Computed values

formula & symmetry & case & functional & remark & result \\
\hline
NbOI2 & #5 & under uniaxial strain of -2% in the [001] direction & PBE0@PBE & - & calculated lowest direct bandgap 2.482 eV \\
Sn2GeTe3 & #164 & - & HSE06@PBE & - & calculated lowest direct bandgap 0.376 eV \\
Cu2SnSiO6 & #146 & - & DFT-PBEsol & - & DOS within ~0.2 eV of E_F 0.607 states/eV per atom; spin polarization near E_F -99.62 %; maximum atom-resolved spin moment 0.655 μB \\
CaSnTi2O6 & #25 & - & DFT-PBEsol & - & calculated lowest direct bandgap 1.954 eV \\
Ge3SiC4 & #156 & - & PBE+D3(BJ) & - & a-axis lattice constant 3.197 Å; cell length c 14.48 Å; mass density 3.809 g/cc; mean nearest-neighbor separation 1.846 Å \\
SnSiGe2 & #156 & - & DFT-PBE & - & DOS within ~0.2 eV of E_F 0.086 states/eV per atom \\
Mg5Zn3S4Se4 & #8 & - & revTPSS & - & electron effective mass 0.20 m_e \\
TiSi4C5 & R3m & - & GFN1-xTB (tight binding) & - & calculated electronic band gap 0.47 eV \\
ReNCl4 & #79 & under uniaxial strain of +0.8% in the [001] direction & r2SCAN+rVV10 & - & average volume per atom 22.5 Å³/atom \\
OsCoNiSi6 & Imm2 & - & revPBE & - & DOS within ~0.2 eV of E_F 0.345 states/eV per atom \\
CdBe3S3Se & #156 & - & GLLB-SC & - & hole conductivity effective mass (directional harmonic mean) 0.774 m_e \\
VHfS4 & #10 & - & HSEsol & - & maximum atom-resolved spin moment 0.992 μB \\
Al2Mn & #225 & - & DFT-r2SCAN & - & average volume per atom 17.6 Å³/atom \\
HfTa2Nb2C5 & R-3m & - & PET-MAD-S 1.6 (machine-learned potential) & - & polycrystalline shear modulus in the Voigt-Reuss-Hill approximation 158.2 GPa; Hill-averaged Young's modulus 393.1 GPa; elastic stiffness constant C11 461.7 GPa; elastic stiffness constant C12 134.2 GPa; elastic stiffness constant C13 174.2 GPa; elastic stiffness constant C33 397.5 GPa \\
Ge4WPbO8 & #10 & - & PET-MAD-S 1.6 (machine-learned potential) & - & incompressibility 52 GPa \\
Rb3HoV2O8 & #164 & - & PBE+U & - & a-axis lattice constant 6.072 Å; cell length c 8.009 Å \\
HfGeO4 & #113 & +2.4% biaxial (001) strain at constant perpendicular cell length & PW91 & - & electron effective mass 0.38 m_e \\
GeSi3 & #143 & - & mBJ & - & hole conductivity effective mass (directional harmonic mean) 0.258 m_e \\
NbReMo2S8 & #187 & - & GFN1-xTB (tight binding) & doubtful: it relaxed to a cell whose proportions differ from the given one's by over 8% & average volume per atom 17.3 Å³/atom \\
Mg2Cd2ZnHgTe6 & C2 & -1% biaxial strain in the (100) plane & DFT (LDA) & - & electron effective mass 0.08 m_e \\
LaInAs & I41md & - & DFT (LDA) & doubtful: it includes the strain energy of another functional's geometry & ΔH_f -0.73 eV atom⁻¹ \\
CdZn2S3 & P3m1 & - & HSE06+D3(BJ) & - & calculated electronic band gap 2.55 eV \\
Ti2GeSi3 & #21 & - & WC & - & DOS within ~0.4 eV of E_F 0.370 states/eV per atom \\
Ru2Co3Ni3 & P-4m2 & on the lattice of Fe2Co3Ni3 & PW91 & - & net magnetization 0.57 μ_B/atom \\